## HfZrO$_{4}$ (hafnium zirconate) (Pc, no. 7), carbon dopant on an oxygen site complexed with a tungsten dopant on a hafnium site (C$_{\mathrm{O}}$–W$_{\mathrm{Hf}}$), polar orthorhombic phase, Hf and Zr in alternate (001) planes, charge +1, spin 1/2, on the O site with 2 Hf and 1 Zr at a mean 2.11 Å, about C1 symmetry, nucleus: Hf with 6 O at 2.03 to 2.23 Å and 1 C at 2.36 Å, 2.36 Å from the atom with the most spin
DFT-HSE06 results
remark: hardly checked against measurements for such a metal; this charge is never the stable one; the isotropic part lacks core polarization
principal ¹⁷⁷Hf hyperfine value (smallest in size): -9.83 MHz
principal ¹⁷⁷Hf hyperfine value (middle in size): -10.0 MHz
principal ¹⁷⁷Hf hyperfine value (largest in size): -11.4 MHz

## baddeleyite-type hafnium(IV) oxide, sulfur dopant on an oxygen site complexed with a titanium dopant on a hafnium site (S$_{\mathrm{O}}$–Ti$_{\mathrm{Hf}}$), charge -2, spin 1, on the O site with 3 Hf at a mean 2.08 Å, about C1 symmetry, nucleus: Hf with 6 O at 2.05 to 2.32 Å and 1 S at 2.36 Å, 4.42 Å from the atom with the most spin
DFT-HSE06 results
remark: hardly checked against measurements for such a metal; the isotropic part lacks core polarization
principal ¹⁷⁷Hf hyperfine value (smallest in size): 5.39 MHz
principal ¹⁷⁷Hf hyperfine value (middle in size): 5.90 MHz
principal ¹⁷⁷Hf hyperfine value (largest in size): 6.44 MHz